Computed values

Formula	System	Functional	Remark	Result
S in place of one Al atom in the top plane of the Al/Rh-terminated RhAl(110) surface	S relaxes off the site	RPBE on rescaled rev-vdW-DF2 geometries	the same calculation in rev-vdW-DF2 missed its lab check on pure metals	substitutional formation energy E$_{f}$ (μ_S from gaseous H$_{2}$S minus H$_{2}$, μ_Al from bulk solid Al) 1.29 eV; energy of segregation from the corresponding site 4.3 Å deep to this site (negative if favorable) -2.93 eV
one N solute atom at a substitutional site 4.0 Å under the FM Ni(111) surface	N shifts off the site during geometry optimization	rev-vdW-DF2	this method missed its lab check on pure metals	E$_{f}$(N_Ni) vs. NH$_{3}$(g) − 3/2 H$_{2}$(g) and FM solid Ni 2.61 eV
single substitutional As impurity in the surface plane of Cu(100)	-	BEEF-vdW on rescaled rev-vdW-DF2 geometries	the same calculation in rev-vdW-DF2 missed its lab check on pure metals	substitutional impurity formation energy (μ_As set by gaseous AsH$_{3}$ minus 3/2 H$_{2}$, μ_Cu by bulk solid Cu) -1.34 eV; energy of segregation from the corresponding site 5.4 Å deep to this site (negative if favorable) -0.82 eV
single Br_Si defect in the first atomic layer of Ni/Si-terminated NiSi(111)	c > a > b cell setting	rev-vdW-DF2	this method missed its lab check on pure metals; metastable, as the impurity lies lower away from the site	formation energy of substitutional Br on the Si site relative to HBr(g) − 1/2 H$_{2}$(g) and Si(s) -0.14 eV; energy of segregation from the corresponding site 4.9 Å deep to this site (negative if favorable) -3.16 eV
one Si atom filling a single Al vacancy 2.1 Å beneath the Al/Ni-terminated (110) facet of NiAl	-	rev-vdW-DF2	this method missed its lab check on pure metals	Si-for-Al substitution energy vs. solid silicon and aluminum 0.22 eV; energy of segregation from the corresponding site 4.2 Å deep to this site (negative if favorable) -0.17 eV
Sb_Ru in Ru(10$\bar{1}$0) (site depth 3.0 Å)	-	rev-vdW-DF2	this method missed its lab check on pure metals	substitutional impurity formation energy (μ_Sb set by gaseous SbH$_{3}$ minus 3/2 H$_{2}$, μ_Ru by bulk solid Ru) -0.22 eV; energy of segregation from the corresponding site 4.6 Å deep to this site (negative if favorable) 0.20 eV
Al-terminated Al$_{3}$Ta(110) slab with one O atom substituted for Al in its uppermost atomic plane	O shifts off the site during geometry optimization	BEEF-vdW on rescaled rev-vdW-DF2 geometries	the same calculation in rev-vdW-DF2 missed its lab check on pure metals	substitutional formation energy E$_{f}$ (μ_O from gaseous H$_{2}$O minus H$_{2}$, μ_Al from bulk solid Al) 0.29 eV; energy of segregation from the corresponding site 5.3 Å deep to this site (negative if favorable) -2.26 eV
N in place of one Rh atom in the top plane of the Rh(110) surface	N relaxes off the site	r2SCAN+rVV10 on rescaled rev-vdW-DF2 geometries	the same calculation in rev-vdW-DF2 missed its lab check on pure metals; metastable, as the impurity lies lower away from the site	substitutional impurity formation energy (μ_N set by gaseous NH$_{3}$ minus 3/2 H$_{2}$, μ_Rh by bulk solid Rh) 1.40 eV; energy of segregation from the corresponding site 5.2 Å deep to this site (negative if favorable) -2.14 eV
single Sn-for-Ru substitution 1.3 Å under the terminating Al plane of RuAl(100)	-	RPBE on rescaled rev-vdW-DF2 geometries	the same calculation in rev-vdW-DF2 missed its lab check on pure metals; metastable, as the impurity lies lower away from the site	substitution energy referenced to solid α-Sn and solid Ru 2.59 eV; energy of segregation from the corresponding site 4.3 Å deep to this site (negative if favorable) 1.25 eV
Hf_W in W(110) (site depth 2.2 Å)	-	rev-vdW-DF2	this method missed its lab check on pure metals	Hf-for-W substitution energy vs. solid hafnium and tungsten -0.29 eV; energy of segregation from the corresponding site 4.4 Å deep to this site (negative if favorable) 0.04 eV
substitutional Sb on one Si site 3.1 Å below the Si-terminated PtSi(011) surface	c > a > b cell setting	RPBE on rescaled rev-vdW-DF2 geometries	the same calculation in rev-vdW-DF2 missed its lab check on pure metals	substitutional impurity formation energy (μ_Sb set by gaseous SbH$_{3}$ minus 3/2 H$_{2}$, μ_Si by bulk solid Si) 0.55 eV; energy of segregation from the corresponding site 5.1 Å deep to this site (negative if favorable) 0.02 eV
single Ta-for-Zr substitution 4.6 Å under the terminating Si plane of ZrSi$_{2}$(021)	axes c < a < b	rev-vdW-DF2	this method missed its lab check on pure metals	Ta-for-Zr substitution energy vs. solid tantalum and zirconium 1.10 eV
Br substituting for one Ti atom 4.2 Å beneath the Si-terminated (021) surface of C49-TiSi$_{2}$	axes a < c < b, Br relaxes off the site	r2SCAN+rVV10 on rescaled rev-vdW-DF2 geometries	the same calculation in rev-vdW-DF2 missed its lab check on pure metals; the real surface would probably be partly covered by its own adatoms	formation energy of substitutional Br on the Ti site relative to HBr(g) − 1/2 H$_{2}$(g) and Ti(s) 7.27 eV
Ru in place of one Mo atom 5.2 Å below the Mo(111) surface	-	RPBE on rescaled rev-vdW-DF2 geometries	the same calculation in rev-vdW-DF2 missed its lab check on pure metals	Ru-for-Mo substitution energy vs. solid ruthenium and molybdenum 0.55 eV
Ga substituting for one Al atom in the first atomic layer of Al-terminated γ-TiAl(110)	4-atom cell indexing	RPBE on rescaled rev-vdW-DF2 geometries	the same calculation in rev-vdW-DF2 missed its lab check on pure metals	substitutional impurity formation energy (μ_Ga set by gaseous GaH$_{3}$ minus 3/2 H$_{2}$, μ_Al by bulk solid Al) -1.44 eV; energy of segregation from the corresponding site 5.5 Å deep to this site (negative if favorable) -0.19 eV
Nb in place of one Si atom 1.5 Å below the Si-terminated CoSi2(111) surface	-	BEEF-vdW on rescaled rev-vdW-DF2 geometries	the same calculation in rev-vdW-DF2 missed its lab check on pure metals; the thin clean slab is slightly more stable with its upper planes slid	Nb-for-Si substitution energy vs. solid niobium and silicon 0.56 eV; energy of segregation from the corresponding site 6.1 Å deep to this site (negative if favorable) 0.06 eV
Mn_Ir in Ir(111) (site depth 4.4 Å)	-	r2SCAN+rVV10 on rescaled rev-vdW-DF2 geometries	the same calculation in rev-vdW-DF2 missed its lab check on pure metals	E$_{sub}$ (vs. free Mn atom and solid Ir) -4.34 eV
one Ru atom filling a single Co vacancy 2.1 Å beneath the Al/Co-terminated (110) facet of CoAl	-	RPBE on rescaled rev-vdW-DF2 geometries	the same calculation in rev-vdW-DF2 missed its lab check on pure metals	Ru-for-Co substitutional energy E$_{subst}$ (reference states: pure solid Ru, pure ferromagnetic solid Co) -0.05 eV; energy of segregation from the corresponding site 4.1 Å deep to this site (negative if favorable) 0.12 eV
single As-for-Ir substitution 0.8 Å under the terminating Si plane of IrSi(011)	lattice constants ordered b < a < c, arsenic displaced from the site upon relaxation	RPBE on rescaled rev-vdW-DF2 geometries	the same calculation in rev-vdW-DF2 missed its lab check on pure metals; metastable, as the impurity lies lower away from the site	substitutional impurity formation energy (μ_As set by gaseous AsH$_{3}$ minus 3/2 H$_{2}$, μ_Ir by bulk solid Ir) 0.65 eV
one Br atom filling a single Sc vacancy 4.9 Å beneath the Al/Sc-terminated (111) facet of Al$_{3}$Sc	Br shifts off the site during geometry optimization	rev-vdW-DF2	this method missed its lab check on pure metals	formation energy of substitutional Br on the Sc site relative to HBr(g) − 1/2 H$_{2}$(g) and Sc(s) 4.33 eV
CsCl-type RuSi(110) slab with one Cl-for-Si substitution 4.2 Å below its Ru/Si-terminated surface	-	rev-vdW-DF2	this method missed its lab check on pure metals	formation energy of substitutional Cl on the Si site relative to HCl(g) − 1/2 H$_{2}$(g) and Si(s) 4.65 eV
single S-for-Ta substitution 1.2 Å under the terminating Si plane of TaSi$_{2}$(10$\bar{1}$2)	S shifts off the site during geometry optimization	r2SCAN+rVV10 on rescaled rev-vdW-DF2 geometries	the same calculation in rev-vdW-DF2 missed its lab check on pure metals; metastable, as the impurity lies lower away from the site	substitutional formation energy E$_{f}$ (μ_S from gaseous H$_{2}$S minus H$_{2}$, μ_Ta from bulk solid Ta) 1.67 eV; energy of segregation from the corresponding site 4.2 Å deep to this site (negative if favorable) -2.76 eV
single Ru-for-Nb substitution 3.3 Å under the terminating Si plane of NbSi$_{2}$(10$\bar{1}$2)	-	r2SCAN+rVV10 on rescaled rev-vdW-DF2 geometries	the same calculation in rev-vdW-DF2 missed its lab check on pure metals	Ru-for-Nb substitution energy vs. solid ruthenium and niobium 0.52 eV; energy of segregation from the corresponding site 4.1 Å deep to this site (negative if favorable) -0.26 eV
single I-for-Ni substitution 3.8 Å under the terminating Si plane of NiSi$_{2}$(111)	I shifts off the site during geometry optimization	BEEF-vdW on rescaled rev-vdW-DF2 geometries	the same calculation in rev-vdW-DF2 missed its lab check on pure metals; a host atom moved far off its site; metastable, as a structure with a displaced host atom lies lower	substitution energy with I referenced to HI(g) − ½ H$_{2}$(g) and Ni to ferromagnetic bulk Ni 6.25 eV
Ag_Al in Al(111) (site depth 2.4 Å)	-	RPBE on rescaled rev-vdW-DF2 geometries	the same calculation in rev-vdW-DF2 missed its lab check on pure metals	Ag-for-Al substitution energy vs. solid silver and aluminum 0.15 eV; energy of segregation from the corresponding site 4.7 Å deep to this site (negative if favorable) -0.01 eV
Cu on Ta's site in amorphous Ta75Si25	mean over sites	RPBE on r2SCAN geometries	not checked against measurements; a learned potential made the glass	E$_{sub}$ with μ_Cu and μ_Ta set to the bulk elements 0.44 eV
Mg in place of one Al atom 2.2 Å below the Al/Ir-terminated IrAl(110) surface	-	rev-vdW-DF2	this method missed its lab check on pure metals	Mg-for-Al substitution energy vs. solid magnesium and aluminum 1.03 eV; energy of segregation from the corresponding site 4.4 Å deep to this site (negative if favorable) 0.29 eV
Si-terminated Mo$_{3}$Si(110) slab with one Mo atom substituted for Si in its uppermost atomic plane	-	RPBE on rescaled rev-vdW-DF2 geometries	the same calculation in rev-vdW-DF2 missed its lab check on pure metals	Mo-for-Si substitution energy vs. solid molybdenum and silicon 2.61 eV; energy of segregation from the corresponding site 3.2 Å deep to this site (negative if favorable) 0.53 eV
Ga in place of one Pd atom 3.9 Å below the Pd(100) surface	-	r2SCAN+rVV10 on rescaled rev-vdW-DF2 geometries	the same calculation in rev-vdW-DF2 missed its lab check on pure metals	substitutional impurity formation energy (μ_Ga set by gaseous GaH$_{3}$ minus 3/2 H$_{2}$, μ_Pd by bulk solid Pd) -3.77 eV
tetragonal MoSi$_{2}$(110) surface (Mo/Si-terminated) containing one O-on-Si point defect at a depth of 2.3 Å	-	BEEF-vdW on rescaled rev-vdW-DF2 geometries	the same calculation in rev-vdW-DF2 missed its lab check on pure metals	substitutional formation energy E$_{f}$ (μ_O from gaseous H$_{2}$O minus H$_{2}$, μ_Si from bulk solid Si) 3.58 eV; energy of segregation from the corresponding site 4.5 Å deep to this site (negative if favorable) -0.23 eV
substitutional Ge on the Ni site 0.7 Å below the Ni-terminated δ-Ni$_{2}$Si(100) surface	lattice constants ordered b < a < c, germanium displaced from the site upon relaxation	BEEF-vdW on rescaled rev-vdW-DF2 geometries	the same calculation in rev-vdW-DF2 missed its lab check on pure metals; the clean slab may be magnetic	Ge-for-Ni substitutional energy E$_{subst}$ (reference states: pure solid Ge, pure ferromagnetic solid Ni) 0.13 eV
Ru in place of one N atom in the top plane of the N-terminated ε-TaN(10-11) surface	-	r2SCAN+rVV10 on rescaled rev-vdW-DF2 geometries	the same calculation in rev-vdW-DF2 missed its lab check on pure metals	substitution energy (Ru taken from solid Ru, N returned to gaseous NH3 minus 3/2 H2) 2.39 eV; energy of segregation from the corresponding site 4.8 Å deep to this site (negative if favorable) -4.78 eV